According to r2SCAN+D3(BJ), ordered W₀.₂₅Mo₀.₇₅Se₂ in P6̄m2 (+1.5% shear strain between [0001] and [11-20]) (remark: without LO-TO splitting) has a highest zone-center phonon frequency of 357 cm⁻¹.